According to DFT-r2SCAN, SiO2 [P3_121, trigonal] (α-quartz structure, uniaxial tension along [10-11], all other stress components relaxed) (remark: the indices depend on the axes' setting, which may be turned 180° about c from the usual one) has a distance between the Si-O neighbours that the load stretches most (at 25% tensile strain) of 1.766 Å, a distance between the Si-O neighbours that the load stretches most (at 27.5% tensile strain) of 1.806 Å, a distance between the Si-O neighbours that the load stretches most (at 30% tensile strain) of 1.848 Å, a distance between the Si-O neighbours that the load stretches most (at 32.5% tensile strain) of 1.920 Å, a distance between the Si-O neighbours that the load stretches most (at 35% tensile strain) of 1.991 Å and a distance between the Si-O neighbours that the load stretches most (at 37.5% tensile strain) of 2.086 Å.
According to DFT-r2SCAN, an O atom (bonded to 1 In, 1 Ga and 2 Zn; 2.82 Å from the defect) at interstitial H (charge +1; as a hydroxyl; nearest metals Ga at 2.3 Å, Zn at 2.4 Å, Zn at 2.5 Å, Ga at 2.6 Å and Zn at 3.2 Å) in a-InGaZnO4 cooled at a rate of 3 × 10¹² K/s (remark: such values missed their lab check; a learned potential made the glass) has a quadrupole coupling C_Q of ¹⁷O of 2.46 MHz and a field-gradient asymmetry η of 0.79.
According to DFT-PBEsol, rock salt AlN with Er on 33.3% of the cation sites (stress-free, one quasi-random Al32Er16N48 cell) (remark: not checked against measurements) has a lattice constant a of 4.392 Å.
At the ωB97M-V//ωB97X-D3(BJ) level, gaseous PtOF2⁺ (doublet, cation of: difluorooxoplatinum) shows an electronic energy of the quartet relative to the doublet of 0.50 eV.
At the r2SCAN molecular dynamics level, one impact of a neutral 14.3 eV Xe atom on clean Pt(111) (incidence angle 45° from the surface normal, impact parameters 1.53 and 1.54 Å to two top-layer Pt atoms, slab at 0 K, depth measured from the topmost host atom, positive inward) (remark: one trajectory, not a mean) shows a kinetic energy of the projectile (at 1.3 fs) of 14.36 eV, a kinetic energy of the projectile (at 16.5 fs) of 14.40 eV, a kinetic energy of the projectile (at 30.6 fs) of 14.42 eV, a kinetic energy of the projectile (at 44.8 fs) of 14.32 eV, a kinetic energy of the projectile (at 59 fs) of 13.92 eV and a kinetic energy of the projectile (at 73.6 fs) of 12.17 eV.
At the r2SCAN+rVV10 level, ZrO2:Ca (Pca2₁, 3.12% cation-site substitution, 1.56% of O sites vacant for charge balance) (film orientation (001), 0% biaxial strain, Zr31CaO63 simulation cell, one quasi-random structure) shows an effective coordination number of Ca of 6.0, a mean bond length of Ca of 2.300 Å, an effective coordination number of Zr of 6.7, a mean bond length of Zr of 2.143 Å, an effective coordination number of O of 3.4 and a mean bond length of O of 2.144 Å.
At the DFT-HSE06 level, substitutional OH on the S site in freestanding single-layer 1T-SnS2 (remark: depends on the cell's size; a lower bound, as the guest's own compounds aren't counted; not checked against measurements) shows a formation energy when neutral (Sn-rich, with O from O2 gas and H from H2 gas) of -1.95 eV and a formation energy when neutral (S-rich, with O from O2 gas and H from H2 gas) of -1.27 eV.
At the r2SCAN+rVV10 level, the reaction Hf* + F* + HI(g) → HfI* + HF(g) at a top Hf atom (originally bonded to already come out onto the surface, 6.3 Å from its site, and has 6 F) on fluorinated (-111)-oriented slab of monoclinic HfO2 with 18.3 × 10¹⁴ fluorine atoms per cm² (1.31 nm² cell of a rebuilt version of the surface) (remark: not checked against measurements; the surface has many rebuilt forms, and lower ones may exist; the surface is metastable, as it has a lower form) shows a reaction energy of the ligand's uptake of 0.36 eV.
At the r2SCAN-D4//ωB97X-D3(BJ) level, the gas-phase dissociative electron attachment e⁻ + SiF2(SMe) → SiF(SMe)⁻ + F (remark: not checked against measurements) shows a thermochemical threshold energy at 0 K of 4.15 eV.
According to r2SCAN-D4//PBE0-D3(BJ), the gas-phase reaction SiMe3(NMe2) + HF → SiMe2F(NMe2) + CH4 has a reaction enthalpy at 298 K of -167.6 kJ/mol.
At the optB88-vdW//rev-vdW-DF2 level, the reaction Rh(C2H4)2Cp(g) + 49/2 O3(g) → Rh(s) + 9 CO2(g) + 49/2 O2(g) + 13/2 H2O(g) (remark: this method missed its lab check, putting depositions too far uphill) shows an electronic reaction energy of -85.36 eV, a reaction free energy with each gas at 1 bar (200 °C) of -94.82 eV, a reaction free energy with each gas at 1 bar (300 °C) of -96.89 eV and a reaction free energy with each gas at 1 bar (400 °C) of -98.91 eV.
According to CCSD(T)//ωB97X-D3(BJ), H-atom loss on electron ionization of gaseous NH2Br (products: NHBr⁺ + H + 2 e⁻) (remark: not checked against measurements; a ground state's spin is unsure) has a thermochemical threshold energy at 0 K of 14.16 eV.
According to r2SCAN + Boltzmann transport with a constant relaxation time, LiAu3Sn4 [P63mc] (r2SCAN structure) (remark: this method missed its lab check on Hall coefficients for a constant mean free path; so anisotropic that a polycrystal's value can lie far from the mean) has an ordinary weak-field Hall coefficient at 295 K (negative if electron-like) (field along a) of 2.73 ×10⁻¹⁰ m³/C, an ordinary weak-field Hall coefficient at 295 K (negative if electron-like) (field along c) of 5.08 ×10⁻¹⁰ m³/C and an ordinary weak-field Hall coefficient at 295 K (negative if electron-like) (averaged over directions) of 3.52 ×10⁻¹⁰ m³/C.
At the rev-vdW-DF2 level, the band of the umbrella of SiH3 bonded to Ge (2 modes per cell) at the reacting site after the step Si2H6(g) → SiH3* + SiH3* (at two bonded surface atoms (bare Ge and bare Ge)) on otherwise H-covered Si(110) (1.3 nm² cell) (remark: the product may have lower forms) shows a harmonic wavenumber (intensity-weighted mean) of 829 cm-1.
According to PBE0-D3(BJ), gaseous SiBr4 has a dipole moment of 0.00 D, a HOMO energy of -8.65 eV, a calculated HOMO-LUMO gap of 6.90 eV, a zero-point energy of 13.7 kJ/mol, a standard entropy at 298 K of 375 J/(mol K) and a harmonic wavenumber of the strongest infrared band of 494 cm-1.
At the PBEsol + Landauer transport level, H impurity at the hcp Ru (11-21)[1-100] symmetric tilt GB (interstitial segregant, 1.19 atoms/nm² of boundary) (remark: the same calculation in r2SCAN missed its lab check on pure metals' clean boundaries; the solute hardly binds there; the solute's site lies off the boundary plane) shows a specific resistance added to the clean boundary's of 0.011 fΩ m², a specific resistance of 0.408 fΩ m², a mean electron reflection probability of 38.9 % and a Landauer conductance per area of 0.9526 ×10¹⁵ S/m².
At the rev-vdW-DF2 level, an adlayer of CH3 on Si-terminated IrSi(011) (axes b < a < c) (1.57 nm² cell) (remark: not checked against measurements) shows a mean adsorption energy per adsorbate (negative if bound) (10.2 per nm²) of -2.15 eV.
According to transition-state theory on rev-vdW-DF2//r2SCAN+rVV10, the reaction PhNMe2 → C8H10N* + H* (by C-H scission; PhNMe2 = N,N-dimethylaniline) on clean Cu(111) (0.88 nm² supercell, gas pressure 10 Pa) (remark: this method missed its lab check on sticking probabilities) has a Arrhenius activation energy of the reaction from the adsorbed state (250 °C) of 0.97 eV, a log10 of the rate constant of the reaction from the adsorbed state in s⁻¹ (250 °C) of 3.1, a log10 of the reverse rate constant in s⁻¹ (250 °C) of 8.7 and a log10 of the reaction probability per collision (250 °C) of -5.7.
According to rev-vdW-DF2, the transition state for H diffusion into Al/Ir-terminated IrAl(110) (H areal density 2.0 nm⁻², path endpoints: lowest-energy subsurface sites ≤ 2.15 Å and 2.15–4.3 Å deep) has a height of H above the clean surface's top atoms of -2.36 Å, a distance from H to the nearest Ir of 1.65 Å, a distance from H to the nearest Al of 1.79 Å and a Bader charge of H of -0.37 e.
At the HSE06+rVV10 on r2SCAN+rVV10 geometries level, a single In atom on free-standing graphene with a single C vacancy (biaxial tension, 6%) (remark: the same calculation in r2SCAN+rVV10 missed its lab check) shows a binding energy (at its deepest site, against the free atom, positive if bound) of 4.27 eV and an energy relative to the free atom (at the transition state for passing through) of -4.05 eV.
At the scalar-relativistic ωB97M-V level, the isolated neutral Cu–Lu diatomic system (lowest unrestricted SCF solution located) (remark: unlike r2SCAN's) shows a net number of unpaired spins (1.8 Å apart) of 0.00.
According to PBEsol on HSE06 geometries, V(Ga) in wurtzite GaN (charge -2, spin 1/2, about Cs symmetry, nucleus: Ga with 4 N at 1.85 to 1.98 Å, 3.86 Å from the atom with the most spin, mean of 2 alike) has a quadrupole coupling eQVzz/h of ⁶⁹Ga of -28.1 MHz and a net spin on the atom (in its Voronoi cell) of 0.000 electrons.
At the transition-state theory with Eckart tunneling on ωB97M-V//ωB97X-D3(BJ) level, gas-phase ligand exchange between TiF4 and SiCl4 to form TiClF3 and SiCl3F (remark: not checked against measurements) shows a log10 of the rate constant in cm³ molecule⁻¹ s⁻¹ (100 °C, high-pressure limit) of -25.2, a log10 of the rate constant in cm³ molecule⁻¹ s⁻¹ (200 °C, high-pressure limit) of -22.9, a log10 of the rate constant in cm³ molecule⁻¹ s⁻¹ (300 °C, high-pressure limit) of -21.3 and a log10 of the rate constant in cm³ molecule⁻¹ s⁻¹ (400 °C, high-pressure limit) of -20.2.
At the r2SCAN ΔSCF level, an O atom (neighbours Ga at 1.84 Å (which has 3 O), Ga at 1.89 Å (4 O), Ga at 2.04 Å (6 O); 2.95 Å from the defect) at an O vacancy holding one H (charge +1; as H on metal; the missing O was bonded to 1 In and 2 Ga; nearest metals Ga at 1.7 Å, In at 2.0 Å, Ga at 2.8 Å, Ga at 2.9 Å and Ga at 3.3 Å) in amorphous oxide with a metal composition of In:Ga:Zn = 2:3:1 (remark: not checked against measurements; a learned potential made the glass; without the cell's charged background, about 0.2 eV higher per unit of positive charge) shows a core-level O 1s binding-energy shift (relative to its element's mean in the defect-free film) of 0.06 eV.